Simulation summary

At the PET-OMat-S (machine-learned potential) level, TaGe$_{2}$ [Fddd, no. 70] shows a wavenumber of the lowest-lying optical phonon at the Brillouin zone centre (negative if imaginary) of 90.51 cm-1.
According to PET-OMat-S (machine-learned potential), PtPdAgGa [P4mm, no. 99] has a formation enthalpy of -0.42 eV/atom.
According to RPA@r2SCAN, LiTiPtTl [F$\bar{4}$3m, no. 216] has a formation enthalpy of -0.49 eV/atom.
At the HSE06 level, BaMg$_{4}$Pb$_{2}$Si [P4/mmm, no. 123] shows a volume per atom of 27.1 A^3/atom.
At the PBEsol level, ordered BaZn$_{0.75}$Hg$_{0.25}$As [P1, no. 1] shows a transverse elastic wave velocity in the polycrystal of 1.755 km s⁻¹ and a θ$_{D}$^el of 192.4 K.
At the PBEsol level, ScInSSe [R3m, no. 160] shows a formation enthalpy of -1.24 eV/atom.
According to PBEsol, Co7Au [Fm-3m] has a formation enthalpy of 0.14 eV/atom.
At the HSE03 level, BaCdCO$_{3}$F$_{2}$ [P6$_{3}$/m, no. 176] (on the lattice of BaZnCO3F2) shows a calculated VBM–CBM gap of 5.29 eV.
According to PBEsol, AgCo7 [P4/mmm] has a volume per atom of 11.2 A^3/atom.
At the r2SCAN level, BaSr$_{5}$Se$_{3}$Te$_{3}$ [Cm, no. 8] shows a static ε$_{r}$ of 11.0.
According to r2SCAN, ScCd$_{2}$BiO$_{6}$ [R3, no. 146] (remark: without LO-TO splitting) has an ω$_{max}$(Γ) of 654 cm-1.
According to PBEsol, Ga2STe2 [Imm2] has a volume per atom of 27.8 A^3/atom.
At the PBEsol level, Mn4Al3Si [P4/mmm] shows a volume per atom of 12.0 A^3/atom.
At the r2SCAN level, ordered Ti$_{2}$Ni$_{2}$InSb$_{0.5}$P$_{0.5}$ [I$\bar{4}$, no. 82] shows a wavenumber of the lowest-lying optical phonon at the Brillouin zone centre (negative if imaginary) of 100.8 cm-1.
At the r2SCAN level, ordered Ba$_{0.5}$Ca$_{0.5}$BiO$_{2}$I [Amm2, no. 38] (+3% biaxial strain in the (001) plane, other dimensions held) shows an average nearest-neighbor distance of 2.581 Å, a smallest first-neighbour distance of bismuth of 2.228 Å and a longest Bi bond length in the first coordination shell of 2.268 Å.
At the PBEsol level, LaInSe$_{2}$ [P2$_{1}$, no. 4] (remark: doubtful: it relaxed to a cell whose proportions differ from the given one's by over 8%) shows a formation enthalpy of -1.35 eV/atom.
According to PET-OMat-S (machine-learned potential), BaYZn3Ag [Cc] has a G$_{H}$ of 19.08 GPa, an isotropic Young's modulus in the Voigt–Reuss–Hill (VRH) scheme of 50.17 GPa, a highest Γ-point phonon frequency of the simulation cell of 166.3 cm-1, a mixing energy relative to BaYZn$_{4}$ and BaYAg$_{4}$ in the Immm structure of -0.962 meV/atom, a Poisson's ratio (Hill) of 0.315 and a longitudinal wave speed c$_{L}$ in a polycrystal of 3.454 km s⁻¹.
According to WC, BaAuGaSn$_{2}$ [I4mm, no. 107] has a volume per atom of 25.9 A^3/atom.
According to PBEsol, ordered Ga$_{0.5}$Al$_{0.5}$As [Pmm2, no. 25] has a wavenumber of the lowest-lying optical phonon at the Brillouin zone centre (negative if imaginary) of 58.81 cm-1, an orientation-averaged phonon thermal conductivity at 300 K of 28.57 W/m·K and an isotropic average of the lattice thermal conductivity tensor at 300 K in the absence of isotopic disorder of 28.84 W/m·K. As measured, Ga0.5Al0.5As (alloy, F-43m) has a thermal conductivity of 11 W/(m K) (alloy).
At the PBEsol+DMFT level, TiWP2 [P-3m1] shows a max. long-lived d moment (PM state) of 0.099 Bohr magnetons, a maximum equal-time d-shell moment of 1.633 Bohr magnetons and a mass enhancement m*/m of 1.089.
According to PBEsol, YOs$_{2}$P$_{2}$ [I4/mmm, no. 139] has a K$_{0}$ of 195 GPa.
According to r2SCAN, Ta2PtPd [Cmmm] (+1% biaxial strain in the (001) plane) (remark: doubtful) has an E$_{strained}$ − E$_{unstrained}$ of 4.903 meV/atom.
According to r2SCAN+SOC, MgGa$_{2}$Ge$_{2}$ [I4/mmm, no. 139] has a volume per atom of 20.2 A^3/atom.
At the MACE-MPA-0 (machine-learned potential) level, ordered NbGa$_{0.5}$Al$_{1.5}$ [R$\bar{3}$m, no. 166] (remark: without LO-TO splitting) shows an ω$_{max}$(Γ) of 524 cm-1.